Al(C2H5)3 on Al/Ni-terminated NiAl(110) with 2.1 preadsorbed CH2CHCH2 per nm², 0.94 nm² cell by rev-vdW-DF2 → net Bader charge on the adsorbate -0.14 e, work function change on adsorption 0.42 eV, highest harmonic wavenumber of the adsorbate 2987 cm-1